Simulation summary

[r2SCAN+rVV10] atomic O adsorbed on β-Si3N4(0001) with 6.0 Cl and 6.0 NH per nm², adsorbate surface density 0.67 × 10¹⁸ m⁻² (remark: at best metastable, as a reacted form is lower in r2SCAN+rVV10; a bond of the surface opens): net Bader charge on the adsorbate = -1.01 e, vacuum level shift on adsorption = 0.08 eV, magnitude of the adsorbate's Hirshfeld spin moment = 0.00 μB
[rev-vdW-DF2] Al(CH3)Br on the Al-terminated (110) surface of Al3Ti: net Bader charge on the adsorbate = -0.53 e, work function change on adsorption (one adsorbate per 1.4 nm²) = 0.14 eV, highest harmonic wavenumber of the adsorbate = 3005 cm-1
[r2SCAN+rVV10] MeSO3H adsorbed on bare TiN(100), coverage 0.86 per nm², intact (remark: at best metastable, as a reacted form is lower in r2SCAN+rVV10): net Bader charge on the adsorbate = -0.06 e, work function change on adsorption = -0.31 eV
[rev-vdW-DF2] cyclo[C(C)CCCCHCH] adsorbed on Ru(10-15): net Bader charge on the adsorbate = -1.39 e, work function change on adsorption (one adsorbate per 1.35 nm²) = -0.23 eV, highest harmonic wavenumber of the adsorbate = 3097 cm-1